* gas-phase reaction SiH3I → SiH2 + HI: rev-vdW-DF2//PBE0-D3(BJ) (remark: not checked against measurements) ΔHr(T = 298 K) 293.0 kJ mol⁻¹
* gas-phase dissociation MoO2Cl(OEt)⁺ → MoO2(OEt) + Cl⁺: ωB97M-V//ωB97X-D3(BJ) (remark: not checked against measurements; the ion is at best metastable) ΔE of dissociation at 0 K 6.76 eV
* 1H-WSe2 monolayer, free-standing, with one top-side Se point vacancy and one Cu atom: RPBE on r2SCAN+rVV10 geometries (remark: the same calculation in r2SCAN+rVV10 missed its lab check; the path crosses beside the opening) transition-state energy for penetration relative to the free atom 1.69 eV, ETS for penetration vs. adatom on the pristine sheet 2.13 eV
* amorphous In-Ga-Zn oxide (In:Ga:Zn = 4:2:3), O atom (bonded to 2 Ga and 1 Zn at 1.88 to 2.06 Å), defect-free, quenched sample 6: LAK on r2SCAN geometries (remark: such values missed their lab check; a learned potential made the glass) ¹⁷O C_Q 3.15 MHz
* gas-phase dissociative electron attachment e⁻ + Ge(iPr)Cl3 → Ge(iPr)Cl2 + Cl⁻: r2SCAN-D4//ωB97X-D3(BJ) (remark: not checked against measurements) thermodynamic threshold (T = 0 K) 0.36 eV
* Cu2O(100) with bridging OH at an areal density of 5.6/nm², standing in for copper's native oxide, reaction O-H* + Ru(tmm)(CO)3 → O-Ru(CO)3(tmm·H)* (Ru(tmm)(CO)3 = tricarbonyl(trimethylenemethane)ruthenium) at a full inhibitor layer of acetic acid (bound by AcOH + OH* → C2H3O2* + H2O; 5.6 per nm²), less one molecule per cell,, 1.43 nm² cell: rev-vdW-DF2//r2SCAN+rVV10 (remark: not checked against measurements; other bonds change too) transition-state level, with the zero of energy at the separated reactants 1.45 eV, activation barrier from the adsorbed state 2.01 eV, change in transition-state energy on inhibition, inhibited minus uninhibited, most favourable site on each surface 1.05 eV, E(adsorbed products) − E(separated reactants) 1.12 eV
* fcc Cu(111)/TaN(111)/fcc Cu(111) junction with 15 atomic layers of Ta-terminated rock-salt TaN, listed from the bottom up, matched at 13:9:13 surface cells, strained by up to 1.5%, each crystal's close-packed rows turned from the last one's by 14° then 14°, the two leads twinned: r²SCAN (remark: this method missed its lab check; an idealized interface) thermodynamic work of adhesion, upper copper on TaN 4.04 J/m2
* the gas-phase dissociative electron attachment e⁻ + MgHCl → MgH⁻ + Cl: r2SCAN-D4//ωB97X-D3(BJ) (remark: not checked against measurements) thermodynamic threshold (T = 0 K) 4.10 eV
* NH3 + I → NH2 + HI reaction with all species adsorbed on Co/Si-terminated CoSi(100): harmonic transition-state theory on rev-vdW-DF2 (remark: this method missed its lab check on barriers) log10 k_fwd (s⁻¹ per site, unit coverages) at 200 °C -0.2, log10 k_fwd (s⁻¹ per site, unit coverages) at 300 °C 2.0, log10 k_fwd (s⁻¹ per site, unit coverages) at 400 °C 3.5, log10(k_rev/s⁻¹) at 300 °C, per site at unit coverages 10.6
* vacancy-compensated ZrO2:Y (space group P42/nmc, 6.25 at.% Y on a cation basis, 1.56% of O sites empty, dopants successively filling neighboring cation planes ⊥ b of the polar phase), stress-free, Zr30Y2O63 cell: HSE (remark: the same calculation in r2SCAN+rVV10 missed its lab check) mean static dielectric constant at fixed strain 45.5, smallest principal component of the clamped static dielectric tensor 20.7, middle eigenvalue of the static dielectric tensor at fixed strain 57.6, largest principal static relative permittivity ε^S 58.3
* ionizing collision of an electron with a free NbO(NH2)3 molecule producing Nb(NH2)3 + O⁺ + 2e: PBE0-D3(BJ)//ωB97X-D3(BJ) (remark: not checked against measurements; a structure keeps a stray imaginary mode) thermodynamic threshold (T = 0 K) 21.55 eV
* amorphous Si3N4 with 4.3 NH2 and 4.3 NH per nm², reaction Mo(CO)6 → MoC6O6(NH2)* (in which the surface's Si-N bond parts, with what it took from the surface in brackets) at a full inhibitor layer of butanoic acid (bound by nPrCOOH + NH2* → C4H7O2* + NH3; 4.3 per nm²), 1.16 nm² cell: rev-vdW-DF2//r2SCAN+rVV10 (remark: not checked against measurements; its edge-sharing tetrahedra may be unusually reactive; one patch of a glass that a learned potential made; the slab has a lower form) E(adsorbed products) − E(separated reactants) 0.88 eV
* gas-phase dissociation SiF(NMe2)2 → SiF(NMe2) + NMe2: PBE0-D3(BJ)//ωB97X-D3(BJ) (remark: not checked against measurements) BDE at 0 K 1.93 eV
* gas-phase dissociative ionization e⁻ + Ru(acac)(cod) → Ru(cod) + acac⁺ (rearranged) + 2 e⁻, acac: acetylacetonato, cod: 1,5-cyclooctadiene: r2SCAN-D4//ωB97X-D3(BJ) (remark: not checked against measurements) thermodynamic threshold (T = 0 K) 12.74 eV
* the gas-phase dissociative ionization e⁻ + VO(NH2) → VO⁺ + NH2 + 2 e⁻: PBE0-D3(BJ)//ωB97X-D3(BJ) (remark: not checked against measurements) thermodynamic threshold (T = 0 K) 10.62 eV
* the reaction CNH* → CN* + H* on Ni-terminated δ-Ni2Si(100) (axes b < a < c): harmonic transition-state theory on r2SCAN+rVV10//rev-vdW-DF2 (remark: the same calculation in rev-vdW-DF2 missed its lab check on barriers) log10 of the forward rate coefficient in s⁻¹ at 200 °C 5.2, log10 of the forward rate coefficient in s⁻¹ at 300 °C 6.6, log10 of the forward rate coefficient in s⁻¹ at 400 °C 7.6, log10(k_rev/s⁻¹) at 300 °C, per site at unit coverages 4.2
* the gas-phase ion-pair formation e⁻ + TiMeF → TiMe⁺ + F⁻ + e⁻: r2SCAN-D4//ωB97X-D3(BJ) (remark: not checked against measurements) thermodynamic threshold (T = 0 K) 9.70 eV
* gas-phase dissociative ionization e⁻ + ZrCl3(NHtBu) → ZrCl3⁺ + NHtBu + 2 e⁻: ωB97M-V//ωB97X-D3(BJ) (remark: not checked against measurements) thermodynamic threshold (T = 0 K) 12.04 eV
* Li2Ga (Cmcm), r2SCAN structure, axes c < a < b: r2SCAN + SOC vF (Fermi-surface average) 9.43 ×10⁵ m/s
* TaF5 adsorbed on N-terminated ε-TaN(10-11): rev-vdW-DF2 (remark: some starts fell apart, so it may be short-lived) adsorption-induced change in zero-point energy 0.03 eV, q_ads (Bader) -0.95 e, work function shift on adsorption at 1 adsorbate per 1.12 nm² 1.13 eV, ω_max of the adsorbate (harmonic) 626 cm-1
* the gas-phase dissociative ionization e⁻ + OsF2 → OsF + F⁺ + 2 e⁻: PBE0-D3(BJ)//ωB97X-D3(BJ) (remark: not checked against measurements; includes a large, rough spin-orbit shift) thermodynamic threshold (T = 0 K) 22.66 eV
* polar o-phase (Pca21) Hf0.5Zr0.5O2 (011) film with 8 layers of metal ions and vacuum on both sides, polar axis c, Hf and Zr in alternate planes, with 1 × (NH2⁻ added on the positive face and H⁺ added on the negative face) per 37 Å² cell: r2SCAN+rVV10 (remark: not checked against measurements) effective CN in cation plane 1, counted from the surface toward which the polarization points 5.6, effective CN in cation plane 2, counted from the surface toward which the polarization points 6.5, effective CN in cation plane 3, counted from the surface toward which the polarization points 6.8, effective CN in cation plane 4, counted from the surface toward which the polarization points 6.7, effective CN in cation plane 5, counted from the surface toward which the polarization points 6.7, effective CN in cation plane 6, counted from the surface toward which the polarization points 6.7
* wurtzite-type GaN with lutetium substituted on 16.7% of the cation sites, (0001) film at +1% biaxial strain, one quasi-random Ga40Lu8N48 cell, uniform polarization reversal through the layered hexagonal structure: r²SCAN (remark: the same calculation in r2SCAN+rVV10 missed its lab check; real films switch at far lower fields) intrinsic Ec from the steepest slope of the path (forward) 33.4 MV/cm, ideal coercive field from the steepest point of the switching energy profile, backward 33.7 MV/cm
* gaseous CuCl(CNMe)⁺, doublet, cation of: chloro(methyl isocyanide)copper: ωB97X-D3(BJ) Cu–Cl interatomic distance 2.057 Å, r(Cu-C) (center to ligand) 1.935 Å, angle C-Cu-Cl 158 °
* InGaZnO4 (amorphous, low density, 5.24 g/cm³), H atom (neighbours Zn at 1.69 Å (which has 4 O), In at 2.18 Å (5 O); nearest O at 2.27 and 2.44 Å) with the most spin in its sphere at interstitial H (charge 0; as H on metal; nearest metals Zn at 1.7 Å, In at 2.2 Å, Zn at 2.5 Å, Ga at 2.8 Å and In at 3.1 Å): r²SCAN (remark: a learned potential made the glass; the structure isn't a minimum in HSE06; this form is never the stable one in HSE06) site-projected s spin magnetisation (PAW sphere) 0.183 electrons
* amorphous Ga2O3, Ga atom (neighbours O at 1.85, 1.86, 1.89, 1.95 and 2.31 Å; nearest metal Ga at 2.96 Å; 2.68 Å from the defect) at interstitial H (charge 0; as unbonded H; nearest metals Ga at 2.4 Å, Ga at 2.4 Å, Ga at 2.5 Å, Ga at 2.7 Å and Ga at 3.0 Å): HSE06 on r2SCAN geometries (remark: a learned potential made the glass; this method's Ga and In couplings were 30 to 70% too small in two measured radicals; the isotropic part lacks core polarization; this form is never the stable one in HSE06) ⁶⁹Ga isotropic hyperfine coupling constant -24.3 MHz, principal value of A(⁶⁹Ga) with the smallest magnitude -23.8 MHz, ⁶⁹Ga hyperfine principal value (intermediate in magnitude) -24.3 MHz, ⁶⁹Ga hyperfine tensor eigenvalue of greatest magnitude -24.9 MHz
* Ta(NtBu)(NEt2)3 adsorbed on Si(100)-(2×1), with one H on each dimer atom, coverage 0.42 per nm², intact: r2SCAN+rVV10 shortest nonbonded H···H distance between adsorbate and surface 2.24 Å
* (111) surface of TiN with a full oxygen overlayer where the next nitrogen layer would lie and hydrogen on every third oxygen atom, C atom (bonded to 3 H and C; one of 3 alike) of intact adsorbed AlEt3, coverage 1.08 per nm²: r2SCAN+rVV10 (remark: an idealized termination) interatomic distance between bonded C and H atoms 1.09 Å, interatomic distance between bonded C atoms 1.54 Å, height z (z = 0 at the top heavy atom of the adsorbate-free surface) 2.9 Å
* SiO2 (amorphous, 4.1 surface OH per nm²), N atom (in C8H25MoN4; bonded to 2 C and Mo; one of 3 alike) of reacted Mo(NMe2)4 (turned into C8H25MoN4 (with H from the slab, on O)), coverage 0.69 per nm²: r2SCAN ΔSCF on r2SCAN+rVV10 geometries (remark: not checked against measurements; one small patch, and a learned potential made the glass; the surface is metastable, as it has a lower form; other products may be lower) core-level N 1s binding-energy shift (relative to N bonded to 2 C and Mo in gaseous Mo(NMe2)4) -0.10 eV, initial-state part of the N 1s shift (relative to N bonded to 2 C and Mo in gaseous Mo(NMe2)4) 0.58 eV, final-state (screening) part of the N 1s shift (relative to N bonded to 2 C and Mo in gaseous Mo(NMe2)4) -0.68 eV
* RuH2* + H* → RuH* + H2* on Al-terminated RuAl(100): harmonic transition-state theory on rev-vdW-DF2 (remark: this method missed its lab check on barriers; a stray imaginary mode, so a lower structure may lie near; a lower minimum lies just before the saddle; no saddle was found on the path) log10 k_fwd (s⁻¹ per site, unit coverages) at 200 °C 4.6, log10 k_fwd (s⁻¹ per site, unit coverages) at 300 °C 6.9, log10 k_fwd (s⁻¹ per site, unit coverages) at 400 °C 8.5
* amorphous In-Ga-Zn oxide (In:Ga:Zn = 2:1:1), In atom (neighbours O at 2.08, 2.12, 2.14, 2.18, 2.38 and 2.49 Å; nearest metal Ga at 3.06 Å; 2.59 Å from the defect) at interstitial H (charge +1; as a hydroxyl; nearest metals Zn at 2.6 Å, In at 2.6 Å, In at 2.6 Å, Zn at 3.0 Å and Ga at 3.0 Å): r2SCAN ΔSCF (remark: not checked against measurements; a learned potential made the glass; without the cell's charged background, about 0.2 eV higher per unit of positive charge) XPS chemical shift ΔEb of the In 3d level relative to its mean in the defect-free film -0.02 eV
* polar orthorhombic hafnium(IV) oxide (Pca21, orthorhombic), B_O defect, on the 4a site with 3 Hf + 1 O neighbours at a mean 2.21 Å: HSE (remark: a charge may not be stable; the host's gap may be too narrow) (0/-) defect level above the top of the valence band 4.21 eV, (0/-) defect level below the bottom of the conduction band 1.86 eV